Within HSE12+SOC, monoclinic PtSTe (P2_1/m, no. 11) is found to have a calculated Eg of 0.00 eV.

monoclinic WMoS3Te (Pm, no. 6) was studied in LDA, where its calculated Eg equals 0.59 eV.

cubic InSnBi (F-43m, no. 216) was studied in r2SCAN, where its calculated Eg equals 0.00 eV.

Within HSE06, the (110) surface of ScInMnSe3 (Cmcm) (3.7 Å film) (remark: not the ground state; doubtful) is found to have a calculated Eg of 1.30 eV.

Within HSE06, orthorhombic NbTaMo7 (Fmm2, no. 42) is found to have a calculated Eg of 0.00 eV.

orthorhombic SrNi2ZnF8 (010) (Cmmm, no. 65) (d_slab = 10.5 Å) was studied in HSE06, where its calculated Eg equals 5.34 eV.

Within N12-SX, the (001) surface of MgZnTe2 (Pnma) (11.5 Å film) is found to have a calculated Eg of 2.65 eV.

MgLaYAg (P4mm) was studied in r2SCAN, where its calculated Eg equals 0.00 eV.

Within HSE06, tetragonal Hf5RhSb2 (101) (I4/mcm, no. 140) (d_slab = 12.2 Å) is found to have a calculated Eg of 0.00 eV.

Within HSE06, Zn3Al3AsP2S3 (Cm) is found to have a calculated Eg of 2.83 eV.

Within HSE06, rhombohedral Sc4RhAu2Ag (10-10) (R-3m, no. 166) (d_slab = 5.4 Å) is found to have a calculated Eg of 0.00 eV.

cubic Ru4Pd4SbAs3 (P-43m, no. 215) was studied in r2SCAN, where its calculated Eg equals 0.00 eV.